First-principles data

Task: estimate the DFT (r2SCAN) result for Mo4W2Si3 (C2).
Answer: average nearest-neighbor distance around W (CN = 4) 2.465 Å and average nearest-neighbor distance around Mo (CN = 4) 2.447 Å